rhombohedral Pb$_{4}$S$_{3}$Se (R-3m), neutral selenium vacancy defect, 32-atom supercell / DFT-r2SCAN (remark: doubtful) / M$_{tot}$ per cell 0.000 μ_B
chalcopyrite MgSiN$_{2}$, neutral nitrogen interstitial, 32-atom supercell / DFT (LDA) / M$_{tot}$ per cell 1 μ_B / largest single-site spin moment (m$_{max}$) 0.283 μ_B